Simulation summary

r²SCAN+SOC predicts that Au2 Cu1 Sc3 Zn3(10-10) (space group P-62m, No. 189) (18.2 Å film) has a workfunction of 3.66 eV.